Simulation summary

| Crystal | Case | Method | Remark | Continuum solvation contribution to the Gibbs energy of activation at 25 °C [kJ/mol] | ΔZPE‡ at 25 °C [kJ/mol] | Thermal enthalpy correction to ΔG‡ (excluding ZPE) at 25 °C [kJ/mol] | -TΔS term in the Gibbs free energy barrier at 25 °C [kJ/mol] |
|---|---|---|---|---|---|---|---|
| aqueous cleavage of the In-O bond of In(OH)2(H2O)-OZn(OH)(H2O)2 (a cluster model of an oxide of In, Ga, Zn or Sn, such as IGZO or ITO) by F⁻ | 3 added explicit waters, c(etchant) = 1 mol/L, via initial addition of the new group to the metal | ωB97M-V/SMD//B3LYP-D4 | this method missed its lab check; the metal has fewer neighbors than in many solids, so may react far more easily than its film; the metal may hold too few waters; ωB97M-V's barriers on metals are below measured ones; forms with a further bridge, which can be much lower, were left out | -4.6 | -3.9 | -2.7 | 5.5 |